tetragonal PbTiO3, point defect As_{Ti} by r2SCAN with HSE06 band edges (remark: the host's gap is unsure; this method missed its lab check) => (−/+) thermodynamic transition level above the valence band edge 1.88 eV, (−/+) thermodynamic transition level below the conduction band edge 1.17 eV
isolated F adatom on Co(0001) by transition-state theory on RPBE (remark: the same calculation in r2SCAN+rVV10 missed its lab check on barriers) => site-to-site jump frequency per path along the easiest direction at 25 °C 9.2e+09 s⁻¹, site-to-site jump frequency per path along the easiest direction at 100 °C 3.1e+10 s⁻¹, site-to-site jump frequency per path along the easiest direction at 250 °C 1.3e+11 s⁻¹
amorphous GaZnO_x (Ga/Zn = 1/2), O atom (bonded to 2 Ga and 2 Zn; 3.30 Å from the defect) at interstitial H (charge -1; as H on metal; nearest metals Zn at 1.6 Å, Zn at 1.7 Å, Zn at 2.9 Å, Ga at 3.0 Å and Zn at 3.2 Å) by DFT-r2SCAN (remark: not checked against measurements; a learned potential made the glass; usually not the lowest form at this charge; without the cell's charged background, about 0.2 eV higher per unit of positive charge; with the core hole its sign may differ) => initial-state O 1s core-level shift (CLS) from the mean O binding energy in the defect-free film 0.42 eV, initial-state contribution to the O 1s binding energy shift, referenced to the same atom with no defect present 0.11 eV
1:1 reaction of aqueous [MoO2(PO4)(OH)(H2O)]²⁻ with dissolved H3PO4 yielding [MoO2(HPO4)(H2PO4)(OH)(H2O)]²⁻, ligand, in any protonation state: phosphate by ωB97M-V/C-PCM//B3LYP-D4 with no outer waters (remark: not checked against measurements, and ωB97M-V/SMD's mean absolute error on binding constants is 8.1 log units) => logarithmic equilibrium constant log K at 25 °C 8.2
gas-phase ion-pair formation e⁻ + WCp(NO) → W(NO)⁺ + Cp⁻ + e⁻ by PBE0-D3(BJ)//ωB97X-D3(BJ) (remark: not checked against measurements; a ground state's spin is unsure) => 0 K thermochemical threshold energy 10.52 eV
NH2 on Mo(110) with 12.5 preadsorbed CO per nm², surface cell area 1.12 nm² by optB88-vdW//rev-vdW-DF2 (remark: the same calculation in rev-vdW-DF2 missed its lab check on clean surfaces) => formation energy (reference species: NH3(g), H2(g)) -0.42 eV, E_ads − E_ads(clean surface), positive if weaker 0.84 eV
underdense amorphous InGaZnO4 of density 5.24 g/cm³, O atom (neighbours Ga at 1.77 Å (which has 4 O), Zn at 1.96 Å (4 O), Zn at 1.97 Å (4 O); 2.96 Å from the defect) at an O vacancy holding one H (charge +1; as H on metal; the missing O was bonded to 2 Ga and 1 Zn; nearest metals Ga at 1.8 Å, Zn at 2.0 Å, Ga at 2.7 Å, Zn at 3.1 Å and Zn at 3.6 Å) by DFT-r2SCAN (remark: not checked against measurements; a learned potential made the glass; without the cell's charged background, about 0.2 eV higher per unit of positive charge; with the core hole its sign may differ) => initial-state O 1s core-level shift (CLS) from the mean O binding energy in the defect-free film 0.24 eV, initial-state contribution to the O 1s binding energy shift, referenced to the same atom with no defect present 0.49 eV
SiH2OH adsorbed on Si-terminated Mo5Si3(110) by optB88-vdW//rev-vdW-DF2 (remark: the same calculation in rev-vdW-DF2 missed its lab check) => E_f [H2O(g)/SiH4(g)/H2(g) reference] -2.13 eV